Calculated properties

With r2SCAN ΔSCF on r2SCAN+rVV10 geometries, we obtain for a C atom (in C13H17HfO4; bonded to H, 2 C and Hf; C-C 1.41 to 1.42 Å, C-Hf 2.53 Å; one of 4 alike) of the adsorbed product of the step O-Hf(MeCp)2(OMe)* + O3 → O-Hf(MeCp)(OMe)(MeCpO3)* (earlier: Hf(MeCp)2Me(OMe) binds at O-H and loses Me as CH4) on α-cristobalite SiO2(101) with 4.9 single silanols per nm² (coverage 0.61 per nm²) (remark: not checked against measurements; the product may have lower forms) a core-level C 1s binding-energy shift (relative to C bonded to H, 2 C and Hf in gaseous Hf(MeCp)2Me(OMe), a mean over 4 such atoms) of 0.53 eV, an initial-state part of the C 1s shift (relative to C bonded to H, 2 C and Hf in gaseous Hf(MeCp)2Me(OMe), a mean over 4 such atoms) of 1.03 eV and a final-state (screening) part of the C 1s shift (relative to C bonded to H, 2 C and Hf in gaseous Hf(MeCp)2Me(OMe), a mean over 4 such atoms) of -0.50 eV.
With PBEsol ΔSCF on r2SCAN+rVV10 geometries, we obtain for a C atom (bonded to 3 H and N; one of 8 alike) of intact adsorbed Hf(NMe2)4 on bare (100) face of TiN (θ = 0.86 nm⁻²) (remark: not checked against measurements; the hole is probably overscreened in this small cell) a core-level C 1s binding-energy shift (relative to C bonded to 3 H and N in gaseous Hf(NMe2)4, a mean over 8 such atoms, after adding the adsorbate-free surface's work function) of -1.54 eV.